compound  space group  theory  density of states N(E) averaged over approximately EF ± 0.2 eV [states/eV per atom]
intermetallic AuZn  P-6m2  mBEEF  0.377